{"compound": "orthorhombic NiFe", "space_group": "Pmmn, #59", "system": "(001) in-plane biaxial strain of -1%", "method": "DFT-PBEsol", "maximum distance from Fe to its first-shell neighbors [angstrom]": 2.600, "εzz (z normal to the (001) plane) [%]": 0.925}
{"compound": "orthorhombic FeSe", "space_group": "Cmme", "method": "rVV10", "maximum distance from Fe to its first-shell neighbors [angstrom]": 2.645}
{"compound": "orthorhombic FeCo₉", "space_group": "Amm2, #38", "system": "pressurized to 1.5 GPa", "method": "DFT-PBE", "maximum distance from Fe to its first-shell neighbors [angstrom]": 2.510, "volume change [%]": -0.711}
{"compound": "marcasite FeS₂", "space_group": "Pnnm, #58", "system": "(001) in-plane biaxial strain of +1%", "method": "DFT (LDA)", "maximum distance from Fe to its first-shell neighbors [angstrom]": 2.203, "εzz (z normal to the (001) plane) [%]": -0.538}